Simulation summary

elementary step MoO2Br2* → MoO2Br* + Br* on Al-covered Mo(110) with 14.3 preadsorbed Al atoms per nm², surface cell area 1.12 nm²; RPBE//rev-vdW-DF2; energy of the activated complex relative to the reactant in the gas phase -1.92 eV; ΔΔE_TS (covered − clean, each vs. gas phase) 1.15 eV
reaction Ru(EtCp)2* → Ru(EtCp)* + (EtCp)* on Ru(0001) precovered with 3.8 CO per nm², surface cell area 1.59 nm²; optB88-vdW//rev-vdW-DF2 (remark: the same calculation in rev-vdW-DF2 missed its lab check on clean surfaces' barriers; any barrier to entering the layer is left out; the saddle is mainly another motion than the bond's breaking); energy of the activated complex relative to the reactant in the gas phase -0.55 eV